First-principles data

| compound | symmetry | theory | result |
|---|---|---|---|
| orthorhombic CrGaNiO4 | Imma, No. 74 | r²SCAN+U | mean atoms-in-molecules (AIM) basin volume for Ni 8.3 Å3; mean atoms-in-molecules (AIM) basin volume for Ga 8.8 Å3; mean atoms-in-molecules (AIM) basin volume for Cr 7.5 Å3; mean atoms-in-molecules (AIM) basin volume for O 11.5 Å3 |
| orthorhombic BiCu5S4 | Pmmn, No. 59 | r2SCAN meta-GGA | mean atoms-in-molecules (AIM) basin volume for Bi 23.7 Å3; mean atoms-in-molecules (AIM) basin volume for Cu 14.4 Å3; mean atoms-in-molecules (AIM) basin volume for S 22.4 Å3 |
| LaPtAl4Ge2 | R-3m | r2SCAN meta-GGA | mean atoms-in-molecules (AIM) basin volume for La 23.1 Å3; mean atoms-in-molecules (AIM) basin volume for Pt 39.9 Å3; mean atoms-in-molecules (AIM) basin volume for Al 8.1 Å3; mean atoms-in-molecules (AIM) basin volume for Ge 34.2 Å3 |
| monoclinic ordered Ba0.6Sr0.4 | P21/m, No. 11 | r2SCAN meta-GGA | mean atoms-in-molecules (AIM) basin volume for Ba 60.7 Å3; mean atoms-in-molecules (AIM) basin volume for Sr 67.2 Å3 |
| orthorhombic NiO4PtZn | Imma, No. 74 | r²SCAN+U | mean atoms-in-molecules (AIM) basin volume for Zn 11.1 Å3; mean atoms-in-molecules (AIM) basin volume for Ni 8.5 Å3; mean atoms-in-molecules (AIM) basin volume for Pt 12.3 Å3; mean atoms-in-molecules (AIM) basin volume for O 11.2 Å3 |
| rhombohedral ordered Zr0.75Ti0.25N | R-3m, No. 166 | r2SCAN meta-GGA | mean atoms-in-molecules (AIM) basin volume for Zr 11.2 Å3; mean atoms-in-molecules (AIM) basin volume for Ti 8.4 Å3; mean atoms-in-molecules (AIM) basin volume for N 12.3 Å3 |
| Sc11Rh4In9 | Cmmm | r2SCAN meta-GGA | mean atoms-in-molecules (AIM) basin volume for Sc 12.3 Å3; mean atoms-in-molecules (AIM) basin volume for Rh 24.7 Å3; mean atoms-in-molecules (AIM) basin volume for In 29.0 Å3 |
| orthorhombic Ru3Sc2V | Cmmm, No. 65 | r2SCAN meta-GGA | mean atoms-in-molecules (AIM) basin volume for Sc 9.7 Å3; mean atoms-in-molecules (AIM) basin volume for V 10.0 Å3; mean atoms-in-molecules (AIM) basin volume for Ru 20.7 Å3 |